Sc₄Au₂CuGa (R3̄m) | r²SCAN+D3(BJ)-ATM+SOC | average DOS within approximately ±0.4 eV of the Fermi level: 0.662 states/eV per atom